{"compound": "O vacancy near the o-HfO₂(100)/a-SiO₂ interface", "system": "interface 1, 4.5 Å deep in orthorhombic HfO₂, Hf coordination 3", "method": "TASK", "remark": "one site in one model; a metastable level in HSE06; the same calculation in HSE06 missed its lab check", "ε(0/-1) − E_VBM (orthorhombic HfO₂) [eV]": 5.13, "ε(-1/-2) − E_VBM (orthorhombic HfO₂) [eV]": 4.86}
{"compound": "transition state for the gas-phase abstraction reaction Si(OCH₃)₄ + CH₃ → Si(OCH₂)(OCH₃)₃ + CH₄", "system": "reaction path with spin multiplicity 2", "method": "ωB97X-D3(BJ)", "C-H distance (breaking bond) [Å]": 1.31, "Mayer bond order of the breaking C–H bond": 0.57, "incipient C–H bond distance [Å]": 1.40, "MBO of the forming C–H bond": 0.50}
{"compound": "reaction NiCp(NO)* → Ni(NO)* + (Cp)* on Ni/Si-terminated NiSi(010) (axes b < a < c)", "method": "harmonic transition-state theory on rev-vdW-DF2", "remark": "this method missed its lab check on barriers; no saddle, and the path may rise further", "log10 of the forward rate constant in s⁻¹ at 200 °C": 4.6, "log10 of the forward rate constant in s⁻¹ at 300 °C": 6.1, "log10 of the forward rate constant in s⁻¹ at 400 °C": 7.1, "log10 of the backward rate constant in site⁻¹ s⁻¹ at 300 °C and unit coverages": 3.3, "log₁₀ of the surface reaction probability per collision from the gas phase at 300 °C": 0.0}
{"compound": "Ti:HfO₂ in the antipolar Pbca phase, 6.25 cation% Ti", "system": "0% biaxial strain relative to the polar phase's (001) plane, lowest-energy orientation for this phase, one Hf₃₀Ti₂O₆₄ SQS cell", "method": "DFT-LDA", "remark": "not checked against measurements", "shortest pseudocubic lattice parameter [Å]": 4.936, "intermediate pseudocubic lattice parameter [Å]": 4.958, "length of the longest pseudocubic cell edge [Å]": 5.170}
{"compound": "Ti₂CN", "space_group": "I4₁/amd, no. 141", "system": "Ir diffusing by the vacancy mechanism, ordered alloy, substitutional on the Ti site, paired with a Ti vacancy", "method": "r2SCAN meta-GGA", "Bader charge on Ir in the most stable configuration [e]": 0.79, "local magnetic moment on Ir in the most stable configuration [μB]": 0, "relaxation volume in the lowest-energy state [Å^3]": -1.2, "closest Ir-C contact in the lowest-energy structure [Å]": 2.03, "closest Ir-N contact in the lowest-energy structure [Å]": 2.15}
{"compound": "reaction Pt(CH3)2(cod)(g) + 10 (CH3)2NNH2(g) → Pt(s) + 10 CH3NCH2(g) + 10 HCN(g) + 19 H2(g)", "system": "cod: 1,5-cyclooctadiene", "method": "ωB97M-V with measured sublimation enthalpies", "remark": "this method missed its lab check", "reaction enthalpy at 298 K [eV]": 13.84}
{"compound": "ordered Hf₀.₅Zr₀.₅O₂", "space_group": "Pc, no. 7", "system": "V_{O}-Ga_{Hf}, polar orthorhombic phase, Hf and Zr in alternate (001) planes, charge 0, spin 1/2, on the O site with 2 Hf and 1 Zr at a mean 2.11 Å, about C1 symmetry, nucleus: O with 1 Hf at 2.03 Å, 1 Ga at 2.05 Å and 1 Zr at 2.15 Å, 2.05 Å from the atom with the most spin", "method": "HSE06 hybrid DFT", "remark": "this charge is never the stable one", "¹⁷O HFC principal value Aii (lowest in magnitude) [MHz]": -65.0, "intermediate-magnitude principal value of the ¹⁷O hyperfine tensor [MHz]": -65.3, "principal component of A(¹⁷O) with the largest absolute value [MHz]": -102, "core contribution to the ¹⁷O Fermi contact term [MHz]": 9.19}
{"compound": "α-quartz SiO₂(0001) with 9.7 geminal silanols per nm², Cl-substituted at 6.3 OH sites per nm²", "system": "one impact of a neutral 25 eV Ar atom, along the surface normal, aiming point 0.1 Å from the uppermost Si atom, trajectory missing Cl 2.7 Å above the top by 1.97 Å and H 1.7 Å above the top by 1.32 Å, 0 K slab, depth d > 0 below the host's highest atom, d < 0 above it", "method": "r2SCAN molecular dynamics", "remark": "one trajectory, not a mean", "r(projectile–nearest atom) at t = 37.8 fs [Å]": 2.42, "r(projectile–nearest atom) at t = 44.2 fs [Å]": 2.08, "r(projectile–nearest atom) at t = 51.1 fs [Å]": 1.81, "r(projectile–nearest atom) at t = 89.9 fs [Å]": 2.54, "r(projectile–nearest atom) at t = 211.4 fs [Å]": 3.07, "r(projectile–nearest atom) at t = 290.9 fs [Å]": 3.07}
{"compound": "a-In–Ga–Zn–O with cation ratio In:Ga:Zn = 2:3:1", "system": "O atom (bonded to 2 Ga and 2 Zn; to 1 Ga and 2 Zn without the defect; 1.78 Å from the defect) at an O vacancy (charge +2; the missing O was bonded to 1 In, 2 Ga and 1 Zn; nearest metals In at 2.0 Å, Ga at 2.0 Å, Zn at 2.2 Å, Ga at 2.4 Å and Ga at 3.4 Å)", "method": "LAK on r2SCAN geometries", "remark": "such values missed their lab check; a learned potential made the glass; includes a lasting rearrangement of the glass", "NQCC C_Q for ¹⁷O [MHz]": -2.88}
{"compound": "Si-terminated IrSi(011) slab with Pd substituted at one Si site 1.5 Å below the surface", "system": "unit cell with b < a < c", "method": "rev-vdW-DF2", "remark": "a whole plane shifted sideways, so it may depend on the slab's size", "height h of Pd above the top atoms of the bare surface [Å]": -1.61, "off-site displacement of Pd [Å]": 0.36, "nearest-neighbor Pd–Si distance [Å]": 2.48, "nearest-neighbor Pd–Ir distance [Å]": 2.60, "Bader charge of the palladium atom [e]": -0.16, "max. host atom displacement [Å]": 0.51}
{"compound": "5-atom Mg cluster on the hydroxylated α-Al₂O₃(0001) surface (bridging OH density 15.3 nm⁻²)", "system": "lowest-energy structure found, unreacted with the surface", "method": "r2SCAN+rVV10", "remark": "this method missed its lab check; may include a change of the surface itself", "energy to remove one atom from the cluster as an isolated adatom [eV]": 0.49}
{"compound": "a-In–Ga–Zn–O with cation ratio In:Ga:Zn = 1:3:6", "system": "Ga atom (neighbours O at 1.79, 1.84, 1.84 and 1.89 Å; nearest metal Ga at 3.00 Å; 3.64 Å from the defect) at an O vacancy (charge +2; the missing O was bonded to 1 Ga and 3 Zn; nearest metals Zn at 1.7 Å, Ga at 2.3 Å, Ga at 2.6 Å, Zn at 2.8 Å and Zn at 2.8 Å)", "method": "r2SCAN meta-GGA", "remark": "not checked against measurements; a learned potential made the glass; includes a lasting rearrangement of the glass; without the cell's charged background, about 0.2 eV higher per unit of positive charge; with the core hole its sign may differ", "Ga 1s binding energy shift in the initial-state approximation, relative to the Ga mean in the pristine film [eV]": -0.20, "initial-state gallium 1s core-electron binding energy minus that of the same atom without the defect [eV]": -0.36}
{"compound": "amorphous InGaZnO₄ quenched at 3 K/ps", "system": "In atom (bonded to 6 O; 3.53 Å from the defect) at an O vacancy (charge +2; the missing O was bonded to 2 In and 1 Ga; nearest metals In at 2.0 Å, Ga at 2.1 Å, Ga at 2.5 Å, In at 2.7 Å and Ga at 3.3 Å)", "method": "LAK on r2SCAN geometries", "remark": "such values missed their lab check, which had only other elements; a learned potential made the glass", "¹¹⁵In quadrupolar coupling constant C_Q [MHz]": -111}
{"compound": "the aqueous oxidation of the Si-H bond of SiF3-H by H2O2 with NH3", "system": "3 further explicit waters, etchant at 1 mol/L, its parts already together, multistep oxidation", "method": "ωB97M-V/SMD//B3LYP-D4", "remark": "this method missed its lab check; probably too high, as this functional overestimates saddles with a long O-O bond", "Gibbs energy of the third transition state relative to the separated reactants (H-O forms, Si-H breaks, O-O breaks and H transfer, 25 °C) [kJ/mol]": 52.6}
{"compound": "amorphous Ga-Zn oxide (Ga:Zn = 1:1)", "system": "Zn atom (bonded to 4 O; 2.22 Å from the defect) at interstitial H (charge -1; as a hydroxyl; nearest metals Zn at 2.2 Å, Zn at 2.4 Å, Ga at 2.5 Å, Ga at 3.0 Å and Ga at 3.0 Å)", "method": "LAK on r2SCAN geometries", "remark": "such values missed their lab check; a learned potential made the glass; metals trap two of the electrons; includes a lasting rearrangement of the glass", "⁶⁷Zn quadrupole coupling constant (C_Q) [MHz]": 38.5}
{"compound": "the gas-phase oxidative addition Rh(hfac)(CO) + CH4 → RhH(hfac)(CH3)(CO)", "system": "hfac: hexafluoroacetylacetonate", "method": "r2SCAN-D4//ωB97X-D3(BJ)", "remark": "the same calculation in ωB97M-V missed its lab check on activation energies", "singlet TS enthalpy at 298 K with respect to the isolated reactants (step 2 of 2) [kJ mol⁻¹]": -52.5}
{"compound": "porous organosilicate glass (SiCOH) with two methyl groups to three Si (modelled as Si27C18O45H54)", "system": "reaction Si-O + CH3OH → Si-OCH3 + H-O of one molecule with one Si-O bond, at one 1.64 Å bond picked for a low transition state, with the attacked Si bonded to 3 O and 1 C, and the leaving O to 2 Si at an angle of 128° to the bond", "method": "rev-vdW-DF2 on r2SCAN+rVV10 geometries", "remark": "the same calculation in r2SCAN+rVV10 missed its lab check on reaction energies; the glass is a bond-switching model", "overall reaction energy from the free gas molecule and guest-free glass to the product (negative if downhill) [eV]": -0.33}
{"compound": "Zr on Si's site near the interface of orthorhombic Hf0.5Zr0.5O2(100) on amorphous SiO2", "system": "1.1 Å into the amorphous SiO2 from interface 1, at a site bonded to 4 O", "method": "TASK", "remark": "one site in one model; the same calculation in HSE06 missed its lab check", "ε(0/-1) − E_VBM (orthorhombic Hf₀.₅Zr₀.₅O₂) [eV]": 5.06}
{"compound": "t-HfO₂:Gd (P42/nmc) with 6.25% Gd on the cation sublattice and 1.56% charge-compensating V_O on the O sublattice", "system": "-1% biaxial strain relative to the polar phase's (111) plane, lowest-energy orientation for this phase, one Hf₃₀Gd₂O₆₃ SQS cell", "method": "DFT-LDA", "remark": "the same calculation in r2SCAN+rVV10 missed its lab check; the tetragonal cell is distorted, and is tetragonal only on average", "film energy relative to the polar orthorhombic phase (Pca2_1) film [meV per formula unit]": 20.5}
{"compound": "ordered AlSb₀.₅As₀.₅", "space_group": "P4̄m2, no. 115", "system": "Mnᵢ defect, alloy with ordered site occupancies, growth conditions best suited to forming the defect, μ_Mn − μ_Mn(elemental) = -0.45 eV", "method": "r2SCAN+rVV10 with HSE06 band edges", "remark": "a lower state may be missing; the defect may not keep this charge in a larger cell; an unsure finite-size correction; not checked against measurements", "defect formation energy of the +3 charge state for EF at the valence band edge [eV]": 1.09}
{"compound": "(111)-oriented polar orthorhombic ZrO₂ (space group Pca2_1) between short-circuited (0001)-oriented ruthenium electrodes", "system": "6 cation planes thick, hcp Ru strained to fit the film, abrupt single-domain model, polarization counted from cubic fluorite, with 1/2 O added for each outermost cation at its top interface, polarized away from the top interface", "method": "LDA on r2SCAN+rVV10 geometries", "remark": "the same calculation in HSE06 missed its lab check", "n-type SBH (polarization away from the interface) [eV]": 1.76, "φBn at the interface where P points from the film into the electrode [eV]": 1.58, "hole barrier Φh at the interface with negative bound polarization charge [eV]": 2.01, "hole barrier height for polarization directed toward the interface [eV]": 2.19}
{"compound": "octafluorocyclobutane adsorbed on Si(111), with one CH3 on each top Si atom", "system": "0.87 intact molecules per nm²", "method": "r2SCAN+rVV10", "surface preparation energy (distortion to the adsorption geometry) [eV]": 0.00, "adsorbate deformation energy [eV]": 0.01, "adsorbate-surface interaction energy relative to the deformed fragments [eV]": -0.31, "nonlocal dispersion component of E_ads [eV]": -0.23}
{"compound": "rock salt Al0.67Sc0.33N with C on 2.08% of the anion sites and O on 2.08% of the anion sites", "system": "stress-free, one quasi-random Al32Sc16CN46O cell", "method": "DFT (PBEsol)", "remark": "the same calculation in r2SCAN+rVV10 missed its lab check", "energy difference from the wurtzite phase, E − E_wurtzite [meV per formula unit]": 32.8}
{"compound": "LaCl₃(101̄0) surface", "system": "reaction La* + 3 Cl* + HCOOH(g) → La vacancy + LaCl2(HCOO)(g) + HCl(g) at a top La atom (originally bonded to 8 Cl), 1.96 nm² supercell", "method": "RPBE//r2SCAN+rVV10", "remark": "r2SCAN+rVV10 missed its lab check on which materials etch", "overall energy of reaction per atom etched [eV]": 2.09}
{"compound": "AlN", "system": "Sc_{Al}-Hf_{Al}, charge 0, spin 1/2, about C1 symmetry, nucleus: N with 3 Al at 1.87 to 1.90 Å and 1 Hf at 2.09 Å, 4.88 Å from the atom with the most spin", "method": "PBEsol on HSE06 geometries", "isotropic part of the nitrogen-14 hyperfine tensor [MHz]": 9.85, "¹⁴N anisotropic hyperfine constant b (A∥ = a + 2b) [MHz]": 1.38, "¹⁴N nuclear quadrupole coupling constant [MHz]": -0.83, "site spin magnetisation (Voronoi-cell integration) [electrons]": 0.032}
{"compound": "substitutional Ge on the site of a threefold Al with three N neighbours, near an interface of Si₃N₄ on polar Al₀.₂₅Ga₀.₇₅N", "system": "cation-polar (0001) Al₀.₂₅Ga₀.₇₅N/Si₃N₄ interface #1, site 0.7 Å into Al₀.₂₅Ga₀.₇₅N", "method": "r2SCAN meta-GGA", "remark": "one site in one model; one charge is only metastable; the same calculation in HSE06 missed its lab check", "0/-1 trap level above the Al₀.₂₅Ga₀.₇₅N valence band edge [eV]": 3.71}
{"compound": "ordered Mg₀.₅Zn₀.₅O", "space_group": "Pmc2₁, no. 26", "system": "Co_{Mg} defect, ordered alloy", "method": "DD-RSH-CAM", "remark": "this method missed its lab check on levels", "emission linewidth at 300 K for electron capture by the +1 charge state [eV]": 0.76}
{"compound": "amorphous Ta₃N₅ network", "system": "one He atom", "method": "r2SCAN+rVV10", "remark": "not checked against measurements; a learned potential made the glass", "median permeation activation energy EP (5 cells, maximum along the most favorable pathway through the glass, measured from the free gas) [eV]": 1.77, "ZPE-corrected permeation barrier (highest point on the lowest-barrier path through the glass, relative to the free gas, median of 5 cells) [eV]": 1.86}
{"compound": "wet-etch step in which aqueous F⁻ breaks the Si-O bond of the SiO₂ cluster model Si(OSiH₃)F₂-OSiH₃", "system": "4 additional explicit H₂O, etchant at 1 mol L⁻¹, associative reaction path", "method": "r2SCAN-D4/SMD//B3LYP-D4", "remark": "this method missed its lab check; the change with temperature is unreliable", "log10 of the pseudo-first-order Eyring rate constant per bond in s⁻¹ at 80 °C and 1 mol/L etchant": 7.2}
{"compound": "Ga-Zn-O in the amorphous phase (Ga:Zn at. ratio 5:1)", "system": "Ga atom (bonded to 4 O; 2.70 Å from the defect) at interstitial H (charge -1; as H on metal; nearest metals Zn at 1.6 Å, Ga at 1.8 Å, Ga at 2.7 Å, Ga at 2.8 Å and Ga at 2.8 Å)", "method": "LAK on r2SCAN geometries", "remark": "such values missed their lab check; a learned potential made the glass; usually not the lowest form at this charge", "NQCC C_Q for Ga-71 [MHz]": 8.4}
{"compound": "4H-SiC", "system": "P_{Si}-As_{Si}, 4H, charge 0, sites Si[4 C, 1.88–1.89 Å] and Si[4 C, 1.89–1.90 Å]", "method": "r2SCAN meta-GGA", "mean Bader charge per atom for 2 Si atoms lying 4.0 Å from the defect center [e]": 2.71, "mean Bader charge per atom for 2 Si atoms lying 4.1 Å from the defect center [e]": 2.73, "Bader charge of one Si atom 4.5 Å from the defect center [e]": 2.75, "Bader charge of one Si atom 5.5 Å from the defect center [e]": 2.75}
{"compound": "the reaction SiH2I2* → SiH2I* + I* on Si-terminated tetragonal MoSi2(112) precovered with 9.7 CO per nm²", "system": "1.24 nm² cell", "method": "r2SCAN+rVV10//rev-vdW-DF2", "remark": "the same calculation in rev-vdW-DF2 missed its lab check on clean surfaces' barriers; the layer has a lower arrangement that the search missed; the barrier may be too high, as the path starts above the reactants' lowest state; the surface itself rearranges; counts from the reactant's rearranged layer; the top may be too high, as its layer is in a higher form than the reactant's; may include a further rebuilding of the surface", "transition-state energy relative to the gas-phase reactant [eV]": 1.57}